DFT results

Al4C4Ge (P63mc, no. 186), neutral aluminum monovacancy (V_Al) / r2SCAN meta-GGA / change in net magnetic moment per vacancy: 1.19 μB
Al2Ca5O14Si3 (P1, no. 1), neutral oxygen monovacancy (V_O) / r2SCAN meta-GGA / change in net magnetic moment per vacancy: 0.00 μB
ludwigite-type BFeNi2O5, neutral oxygen monovacancy (V_O) / r2SCAN+U / change in net magnetic moment per vacancy: -2 μB
K2MnO7V2 (P-421m, no. 113), neutral vanadium monovacancy (v_V) / r2SCAN+U / change in net magnetic moment per vacancy: 1 μB
IrO5V (C2/c, no. 15), neutral oxygen monovacancy (v_O) / r2SCAN meta-GGA / change in net magnetic moment per vacancy: 0.09 μB
CrLa3N5 (I4/mcm, no. 140), neutral nitrogen monovacancy (V_N) / r2SCAN+rVV10 / change in net magnetic moment per vacancy: 0.54 μB
C3Ce2Mo2 (C2/m, no. 12), neutral carbon monovacancy (V_C) / r2SCAN meta-GGA / change in net magnetic moment per vacancy: 0.00 μB
huntite-type B4Ga3NdO12, neutral oxygen monovacancy (V_O) / HSE06 hybrid DFT (remark: 4f moments left out) / change in net magnetic moment per vacancy: 0.00 μB